Compound  Symmetry  Case  Method  Remark  Result
Ti on Ga's site near the interface of amorphous Al2O3 on β-Ga2O3(-201)  -  interface 1, 2.3 Å deep in β-Ga2O3  r²SCAN  one site in one model  (+1/0) defect level above EV of β-Ga2O3 3.01 eV
W at the Σ5(001) twist GB in fcc Ir  -  substitutional solute on the Ir site, 1.35 atoms nm⁻²  PBEsol + SOC + Landauer transport  the same calculation in r2SCAN missed its lab check on pure metals' clean boundaries; may not be converged  ΔRA relative to the clean boundary 0.058 fΩ m²; areal resistance 0.669 fΩ m²; mean electron reflection probability 56.3 %; Landauer G/A 0.8408 ×10¹⁵ S/m²
α-Al2O3  R-3c  Ga on Al's site next to Hf on Al's site, charge 0, spin 1/2, about C3 symmetry, nucleus: Hf with 6 O at 2.04 to 2.09 Å, part of the defect, 2.67 Å from the atom with the most spin  r²SCAN on HSE06 geometries  hardly checked against measurements for such a metal; this charge is never the stable one; the orbital term is left out, and may be large; the isotropic part lacks core polarization  A_iso(¹⁷⁷Hf) 30.4 MHz; ¹⁷⁷Hf dipolar HFC A_dip (A∥ = A_iso + 2A_dip) 4.99 MHz
bond cleavage in NiCl2* yielding NiCl* and Cl* on the Al/Ni-terminated (110) facet of NiAl decorated with Ni adatoms at 22.4 nm⁻²  -  cell cross-section 0.94 nm^2  harmonic transition-state theory on RPBE//rev-vdW-DF2  the surface itself rearranges; the layer rearranges into a higher form than its reference, and a lower one may exist; an adsorbed state may be short-lived; the saddle has no imaginary mode on a rigid slab; the program warned about an electronic state; the saddle is mainly another motion than the bond's breaking  log10(kf/s⁻¹) at 200 °C 4.6; log10(kf/s⁻¹) at 300 °C 6.0; log10(kf/s⁻¹) at 400 °C 6.9
clean Ge(100)-p(2×2) with buckled dimers  -  Mo atom (in MoO2; bonded to 2 O, and to 2 Ge of the surface) of the adsorbed product of the step MoO2Cl* → MoO2* + Cl* (earlier: MoO2Cl2 dissociates at its bond to Cl), adsorbed at an areal density of 0.78/nm²  HSE06 ΔSCF on r²SCAN+rVV10 geometries  not checked against measurements; the product may have lower forms; less sure, as electrons probably drifted into a level that the hole pulls down; less sure for a transition metal in a compound  EB(Mo 3d5/2) − EB(Mo 3d5/2, Mo bonded to 2 O and 2 Cl in MoO2Cl2 gas) -6.36 eV
rhombohedral GaInO4Zn  #160  K(In), ordered host, 1×10²⁰ defects per cm³ in charge state -2, excluding free-carrier scattering  HSE06 (partly with r²SCAN force constants) + T-matrix and Boltzmann transport  the same calculation in r2SCAN missed its lab check on dopants that give free carriers; the defect's scattering is probably a little low; the real, disordered material conducts heat much less well  average inverse phonon lifetime due to defects at 0.5 THz 0.027 ns⁻¹; average inverse phonon lifetime due to defects at 1 THz 0.37 ns⁻¹; average inverse phonon lifetime due to defects at 1.5 THz 1.7 ns⁻¹; average inverse phonon lifetime due to defects at 2 THz 4.2 ns⁻¹; average inverse phonon lifetime due to defects at 3 THz 48 ns⁻¹; average inverse phonon lifetime due to defects at 4 THz 46 ns⁻¹
reaction Cu(Me-amd)* → Cu(CH3NC(CH3)NCH2)* + H* on Al-terminated θ-CuAl2(001) precovered with 15.7 Al per nm²  -  1.46 nm² cell, Me-amd: N,N'-dimethylacetamidinate  r²SCAN+rVV10//rev-vdW-DF2  the same calculation in rev-vdW-DF2 missed its lab check on clean surfaces' barriers; the surface itself rearranges; the clean surface was searched harder than the layer; no saddle was found on the path; the clean surface's value is doubtful  E_top − E_top(clean surface) for the proposed reaction path, both vs. gas phase 0.37 eV
orthorhombic RhSi  #62  In(Rh), Δμi ≤ 0 and vacancy E_f ≥ 0 as the only bounds on the rich limits, no limits from other compounds  r²SCAN  not checked against measurements  dissolution energy of In from bulk In (Rh-rich) 2.99 eV; dissolution energy of In from bulk In (Si-rich) 1.29 eV
aqueous-phase Si–N bond cleavage by H2O in the silicon nitride model cluster Si(NH2)2(OH)-NHSiH3  -  with 1 more explicit water, in pure H2O, adduct-forming associative path  ωB97M-V/C-PCM//B3LYP-D4  this method missed its lab check; ωB97M-V's Si-N barriers are far below those from measured etch rates  ΔG‡ at 25 °C (maximum rise in G from the reactants or any prior minimum) 80.7 kJ mol⁻¹; log10 of the Eyring rate constant per bond (s⁻¹) in pure water at 25 °C -1.3
Cu at the Σ3(112)[1-10] symmetric tilt GB in fcc Al  -  1.28 solutes per nm² of boundary  RPBE  the same calculation in r2SCAN missed its lab check  segregation energy at the most stable site, relative to the most stable site in bulk Al (negative = bound) -0.20 eV
bulk SnF4  I4/mmm  etch reaction SnF4(s) + 3 NH3(g) → SnF(NH2)3(g) + 3 HF(g)  HSE06-D3(BJ)//r²SCAN+rVV10  only r2SCAN+rVV10 has a lab check's verdict  net reaction energy per atom removed 2.93 eV
amorphous Si2N2O  -  reaction Si-O + CH3OH → Si-OCH3 + H-O of one molecule with one Si-O bond, at the bond with the lowest transition state found  r²SCAN on r²SCAN+rVV10 geometries  barely checked against measurements; a learned potential made the glass; probably about 0.2 eV too low, to judge by coupled cluster on molecules; the attacked bond doesn't fully break  ΔE‡ relative to the molecule's lowest minimum beside the bond 0.58 eV
4H-CSi  -  C(Si)-Sc(Si), 4H polytype, charge 0, spin 1/2, on the hexagonal site of Si and the quasi-cubic site of Si, about Cs symmetry, nucleus: C with 4 Si at 1.88 to 1.89 Å, 2.93 Å from the atom with the most spin  HSE06  -  ¹³C hyperfine tensor eigenvalue with the smallest absolute value 9.03 MHz; principal ¹³C hyperfine coupling constant of intermediate magnitude 9.30 MHz; ¹³C hyperfine principal value Azz (largest in magnitude) 21.3 MHz; core-polarization contribution to the ¹³C isotropic hyperfine coupling constant -4.05 MHz
As2Se3  C2/m  interstitial K  DD-RSH-CAM  this charge state isn't settled  K–Se nearest-neighbour bond length for charge +1 2.92 Å
CH3CH(CH3)NCCH3 adsorbed on the NiSi (010) facet terminated by nickel and silicon (b axis shortest, c axis longest)  -  -  optB88-vdW//rev-vdW-DF2  the same calculation in rev-vdW-DF2 missed its lab check  E_form (ref. CH4(g), NH3(g), H2(g)) 2.65 eV
silicon and cerium co-doped tetragonal-phase ZrO2 (P42/nmc), at 3.12% and 3.12% of cation sites, respectively  -  relaxed lattice parameters and positions (zero stress), one Zr30SiCeO64 SQS, no configurational averaging  HSE06  not checked against measurements  min(apc, bpc, cpc) 5.077 Å; intermediate pseudocubic lattice parameter 5.079 Å; longest pseudocubic lattice constant 5.203 Å
the aqueous oxidation of the Si-H bond of Si(SiH3)2(OH)-H (a cluster model of silicon) by H2SO5  -  3 further explicit waters, etchant at 1 mol/L, its parts already together, multistep oxidation  r²SCAN-D4/SMD//B3LYP-D4  this method missed its lab check  relative Gibbs energy of the pre-reactive complex (25 °C, separated reactants as zero) 15.6 kJ mol⁻¹; G(TS1) − ΣG(isolated reactants) at 25 °C (Si–O bond formation and 2 H transfers) 64.0 kJ mol⁻¹; relative Gibbs energy of the intermediate adduct (25 °C, separated reactants taken as zero) 36.3 kJ mol⁻¹; second-transition-state Gibbs free energy relative to the reactant asymptote, H-O forms, Si-H breaks, O-O breaks and 2 H transfers, 25 °C 76.1 kJ mol⁻¹; ΔG of the product complex vs. separated reactants (25 °C) -422.1 kJ mol⁻¹
cubic RuSi  #221  Be(i)  RPBE on r²SCAN geometries  not checked against measurements  solution energy of Be relative to bulk Be 3.58 eV
amorphous In-Ga-Zn-O (In:Ga:Zn = 2:1:2)  -  O atom (bonded to 3 In and 1 Zn; 3.41 Å from the defect) at interstitial H (charge +1; as a hydroxyl; nearest metals Zn at 2.5 Å, Zn at 2.5 Å, Ga at 2.5 Å, In at 2.7 Å and In at 3.2 Å)  LAK on r²SCAN geometries  such values missed their lab check; a learned potential made the glass  C_Q(¹⁷O) 2.22 MHz
the reaction CH3I* → CH3* + I* on Si/Ti-terminated C54-TiSi2(131) (axes a < b < c)  -  -  rev-vdW-DF2  -  carbon-iodine distance in the activated complex (bond being broken) 2.51 Å; magnitude of the imaginary frequency at the transition state in the rigid-slab approximation 168 1/cm; Q_ads^TS (Bader, net) -0.39 e; zero-point energy contribution to the forward activation barrier -0.08 eV
amorphous In-Ga-Zn-O (In:Ga:Zn = 10:1:1)  -  In atom (neighbours O at 2.09, 2.17, 2.19, 2.21, 2.25 and 2.30 Å; nearest metal In at 3.12 Å; 2.39 Å from the defect) at interstitial H (charge +1; as a hydroxyl; nearest metals In at 2.4 Å, In at 2.6 Å, In at 2.7 Å, In at 2.8 Å and In at 3.1 Å)  HSE06 ΔSCF on r²SCAN geometries  not checked against measurements; a learned potential made the glass; without the cell's charged background, about 0.2 eV higher per unit of positive charge  In 3d core-level shift (CLS) from the mean In binding energy in the pristine film 0.26 eV
reactant complex (RC) of the protolysis In(NH2)Cl2(g) + NH3(g) → In(NH2)2Cl(g) + HCl(g)  -  in the singlet electronic state  ωB97M-V//ωB97X-D3(BJ)  not checked against measurements  relative enthalpy ΔH at 298 K (isolated reactants taken as zero) -104.4 kJ mol⁻¹
cubic ordered ZnSe0.25S0.75  #215  F(Se), atomically ordered alloy  r²SCAN  -  fluorine Bader net charge at a total defect charge of +1 -0.80 e; fluorine Bader net charge at a total defect charge of -1 -0.82 e
Al diffusion along the Σ13 (31-40)[0001] symmetric tilt grain boundary in hcp Ru  -  -  PBEsol  the same calculation in r2SCAN missed its lab check  energy barrier for migration along [0001] of the pair formed by Al on a Ru site and a Ru vacancy 1.65 eV; energy barrier for migration along [5-720] of the pair formed by Al on a Ru site and a Ru vacancy 1.71 eV; activation energy for migration of the Al interstitial or interstitialcy along [0001] 1.57 eV; activation energy for migration of the Al interstitial or interstitialcy along [5-720] 2.23 eV
formation of Ta(CH2)(CH3)2Cl2 and HBr from Ta(CH3)3Cl2 and a free Br atom via gas-phase abstraction  -  -  PW6B95-D3(BJ)//ωB97X-D3(BJ)  the same calculation in ωB97M-V missed its lab check on transition metals' reaction enthalpies  enthalpy change of the reaction at 298 K 39.7 kJ mol⁻¹
β-Si3N4(0001) slab with 6.0 F and 6.0 NH per nm² on its surface  -  Cl atom (bonded to Zr; one of 4 alike) of intact adsorbed ZrCl4, adsorbed at an areal density of 0.67/nm²  r²SCAN ΔSCF on r²SCAN+rVV10 geometries  its lab check passed, but had no case like this  Cl 2p3/2 binding energy (referenced to the vacuum level of the adsorbate-free surface, calibrated to one measured line) 204.62 eV
protonolysis reaction Zr(CH3O)Cl3(g) + CH3OH(g) → Zr(CH3O)2Cl2(g) + HCl(g)  -  -  ωB97X-D3(BJ)  -  ΔS‡(298 K, 1 bar) relative to separated reactants on the singlet surface -154.8 J/(mol K); ZPE contribution to ΔH‡ relative to the separated reactants on the singlet surface -8.5 kJ mol⁻¹
one extra Al atom in phosphosilicate glass whose P:Si atomic ratio is 1:8  -  q = +2, midgap Fermi level, mean over the most stable site in each supercell  r²SCAN  not checked against measurements; the glass is a bond-switching model  solution energy relative to bulk Al 1.15 eV
gas-phase dissociation PdF(acac) → Pd(acac) + F  -  acac: acetylacetonato  B2GP-PLYP-D3(BJ)//ωB97X-D3(BJ)  not checked against measurements  bond dissociation energy at 0 K 3.43 eV
tetragonal Al3Zr(101) surface  #139  D023 structure, 15.6 Å slab, relaxed in the 1×1 cell, cut between atomic planes 0.49 Å apart, with Al outermost on both sides  r²SCAN  -  vacuum work function (the lower of its 2 distinct values) 4.10 eV; vacuum work function (the higher of its 2 distinct values) 4.68 eV
AsGa  -  Cr(Ga), charge 0, spin 3/2, about C3v symmetry, nucleus: Cr with 4 As at 2.46 to 2.47 Å, part of the defect and with the most spin  PBEsol on HSE06 geometries  -  spin density integrated over the atom's Voronoi cell 3.245 electrons
aqueous conversion of [Ag(C2O4)2]³⁻ (roughly T-shaped, singlet, ligand bound by 3 carboxyl O) to [Ag(C2O4)2]³⁻ (tetrahedral, singlet, ligand bound by 4 carboxyl O)  -  ligand, in any protonation state: oxalate  r²SCAN-D4/SMD//B3LYP-D4 with no outer waters  not checked against measurements  standard ΔG at 25 °C 3.2 kJ mol⁻¹